Calculated properties

Rb$_3$CmP$_2$S$_8$ [P2$_1$] by r²SCAN+rVV10 → local magnetic moment on Cm 6.74 μ_B
VMnSb [F-43m] by DFT-r2SCAN → V magnetic moment -2.19 μ_B, Mn magnetic moment 3.28 μ_B